Ga6Al2NP7 [Pm], neutral Ga vacancy (site 4 of 6), 32-atom cell, from the pure elements; r2SCAN+D4; E_f: 4.91 eV
rhombohedral TiHf6N7 [#148], neutral nitrogen-site vacancy (next to 6 Hf), 28-atom cell, from the pure elements; LDA (remark: doubtful: it includes the strain energy of another functional's geometry); E_f: 4.60 eV
rhombohedral InAu4Sc2Mg [#166], neutral indium-site vacancy, 32-atom cell, from the pure elements; rev-vdW-DF2 (remark: doubtful: it includes the strain energy of another functional's geometry); E_f: 1.67 eV
monoclinic AlGa2N3 [#6], neutral aluminum antisite on the gallium site (site 3 of 4), 24-atom cell, from the pure elements; r2SCAN; E_f: -1.93 eV
triclinic NaBH3 [#2], neutral boron-site vacancy, 60-atom cell, from the pure elements; r2SCAN+D3(BJ)-ATM (remark: doubtful: it includes the strain energy of another functional's geometry); E_f: 2.76 eV
cubic AgPd4Sr [#216], neutral silver-site vacancy, 24-atom cell, from the pure elements; PET-MAD-S 1.6 (machine-learned potential); E_f: 1.06 eV
Ba2Au3Cu [Fmmm], neutral Cu vacancy, 36-atom cell, from the pure elements; r2SCAN; E_f: -0.04 eV
tetragonal Ga4Au3Ba2Ge [#115], neutral gold-site vacancy (4-fold site), 30-atom cell, from the pure elements; PBEsol; E_f: 0.99 eV
tetragonal Cu2AuLa2 [#127], neutral copper-site vacancy, 30-atom cell, from the pure elements; HSE06 (remark: doubtful: it includes the strain energy of another functional's geometry); E_f: 0.18 eV
trigonal Sn3Ta2Se10 [#164], neutral tantalum antisite on the tin site (site 2 of 2), 45-atom cell, from the pure elements; HSE06+D3(BJ) (remark: doubtful: it includes the strain energy of another functional's geometry); E_f: -0.86 eV
rhombohedral CuPd3O6 [#146], neutral copper-site vacancy, 40-atom cell, from the pure elements; MACE-MPA-0 (machine-learned potential); E_f: 1.58 eV
ThPtIn [P-62m], neutral Th vacancy, 27-atom cell, from the pure elements; r2SCAN; E_f: 3.27 eV